revTPSS predicts that a neutral tellurium-on-selenium antisite defect (next to 3 Bi and 3 Sb) in a sheet of Bi$_2$Sb$_2$Se$_3$Te$_3$ (20-atom supercell) (remark: doubtful) has a CBM depth below vacuum of 4.9 eV.
DFT-r2SCAN predicts that the (110) surface plane of cubic BaCl$_2$ (d$_{slab}$ = 7.7 Å) has a CBM depth below vacuum of 1.0 eV.
DFT (LDA) gives a nanosheet of BiSbTe$_3$ (space group C2/m) (layer count 1) a CBM depth below vacuum of 4.6 eV.
PBEsol+D3(BJ) gives a nanosheet of CdCl$_2$ (space group R$\bar{3}$m) (layer count 1) a CBM depth below vacuum of 4.1 eV.
DFT (LDA) predicts that the (11$\bar{2}$0) surface plane of GeSi$_3$ (space group R3m) (d$_{slab}$ = 9.7 Å, hydrogen termination) has a CBM depth below vacuum of 3.8 eV.
DFT-PBE gives the (11$\bar{2}$0) surface plane of Y$_2$Ni$_2$SiTe (space group R3m) (d$_{slab}$ = 4.3 Å) a CBM depth below vacuum of 2.4 eV.
DFT (LDA) gives a nanosheet of BP (space group P6$_3$/mmc) (3-layer slab) a CBM depth below vacuum of 5.3 eV.
DFT-PBEsol predicts that the (100) surface plane of GaAlAs$_2$ (space group Pmn2$_1$) (d$_{slab}$ = 4.0 Å) has a CBM depth below vacuum of 3.8 eV.
HSE06@PBE predicts that the (100) surface plane of o-HfO$_2$ (space group Pca2$_1$) (d$_{slab}$ = 7.9 Å) has a CBM depth below vacuum of 2.5 eV. Experiment gives HfO2 (phase not stated) an electron affinity of 2.7 eV.
PBE+D3(BJ) gives the (11$\bar{2}$0) surface plane of CdZnTe$_2$ (space group R3m) (d$_{slab}$ = 4.5 Å) a CBM depth below vacuum of 3.0 eV.
HSE06@PBE predicts that the (0001) surface plane of ε-Lu$_2$S$_3$ (d$_{slab}$ = 12.0 Å) has a CBM depth below vacuum of 4.5 eV.
DFT-PBE gives the (11$\bar{2}$0) surface plane of CdInAlO$_4$ (space group R3m) (d$_{slab}$ = 8.4 Å) a CBM depth below vacuum of 4.7 eV.
PBE+D3(BJ) predicts that a nanosheet of AgAlCl$_4$ (space group C2/m) (3-layer slab) has a CBM depth below vacuum of 3.5 eV.
DFT-PBEsol gives the (100) surface plane of orthorhombic LiGaS$_2$ (d$_{slab}$ = 6.5 Å) a CBM depth below vacuum of 3.5 eV.
DFT (LDA) gives the (100) surface of TiSiO4 (space group Cmmm) (6.2 Å film) a CBM depth below vacuum of 4.9 eV.
DFT-PBEsol predicts that the (010) surface plane of GeSiO$_4$ (space group Pc) (d$_{slab}$ = 21.2 Å) has a CBM depth below vacuum of 5.1 eV.
DFT-PBE gives the (11$\bar{2}$0) surface plane of ferroelectric LiNbO$_3$ (d$_{slab}$ = 10.4 Å) a CBM depth below vacuum of 3.5 eV. Measurements on LiNbO3 (R3c) find an electron affinity of 1.5 eV.
HSE06@PBE predicts that the (001) surface plane of baddeleyite-type TaNO (d$_{slab}$ = 10.1 Å) has a CBM depth below vacuum of 4.6 eV.
DFT-PBE predicts that the (11$\bar{2}$0) surface plane of CaCd$_2$As$_2$ (space group P$\bar{3}$m1) (d$_{slab}$ = 4.5 Å) has a CBM depth below vacuum of 3.6 eV.
PBE0@PBE predicts that the (010) surface of GaAl3As3Sb (space group Cm) (4.1 Å film) has a CBM depth below vacuum of 3.1 eV.
DFT-PBEsol predicts that the (100) surface plane of Cu$_2$NCl (space group C2) (d$_{slab}$ = 4.7 Å) has a CBM depth below vacuum of 6.3 eV.
WC predicts that the (0001) surface plane of InCu$_3$O$_2$ (space group R$\bar{3}$m) (d$_{slab}$ = 13.1 Å) has a CBM depth below vacuum of 3.9 eV.
DFT-PBE predicts that the (100) surface plane of B-type Sc$_2$O$_3$ (d$_{slab}$ = 10.8 Å) has a CBM depth below vacuum of 2.3 eV.
DFT-HSE06 gives the (001) surface plane of HfTiO$_4$ (space group P2/c) (d$_{slab}$ = 10.2 Å) a CBM depth below vacuum of 3.4 eV.
DFT-PBEsol predicts that the (100) surface plane of Ga$_3$Al$_2$AsSb$_4$ (space group Imm2) (d$_{slab}$ = 4.3 Å) has a CBM depth below vacuum of 4.2 eV.
PBE+D3(BJ) gives a nanosheet of 2H-SnS$_2$ (3-layer slab) a CBM depth below vacuum of 5.2 eV. In experiments on SnS2 (P-3m1), the electron affinity is 4.16 eV (single crystal, 300 K, slight surface contamination, possible band bending, XPS and IPES).
PBE+D3(BJ) predicts that a nanosheet of In$_4$Ga$_2$TeSe$_5$ (space group Cm) (2-layer slab) has a CBM depth below vacuum of 4.5 eV.
PBE+D3(BJ) gives a nanosheet of Sb$_2$STe$_2$ (space group R3m) (2-layer slab) (remark: doubtful) a CBM depth below vacuum of 3.9 eV.
PBE+D3 gives the (11$\bar{2}$0) surface plane of Ag$_2$LiCl$_2$Br (space group P3m1) (d$_{slab}$ = 3.8 Å) a CBM depth below vacuum of 3.6 eV.
r2SCAN+D3(BJ) gives the (11$\bar{2}$0) surface plane of In$_3$Ga$_2$P$_3$As$_2$ (space group R3m) (d$_{slab}$ = 8.2 Å) a CBM depth below vacuum of 3.9 eV.
HSE06@PBE gives the (110) surface plane of antifluorite Na$_2$S (d$_{slab}$ = 11.6 Å) a CBM depth below vacuum of 2.2 eV.
DFT (LDA) gives the (111) surface of Cs2TeCl6 (space group Fm-3m) (5.8 Å film) a CBM depth below vacuum of 3.7 eV.